First-principles data

At the r2SCAN level, Sn<sub>3</sub>Si<sub>6</sub>C (space group Imm2) shows a V/N of 21.8 Å³/atom.

According to MACE-MPA-0 (machine-learned potential), CdY<sub>2</sub>Ag (space group P4/mmm) ((001)-plane biaxial strain: +2.4%) has a strain energy of 6.576 meV/atom and an average in-plane normal stress (+ tensile, − compressive) of 1.760 GPa.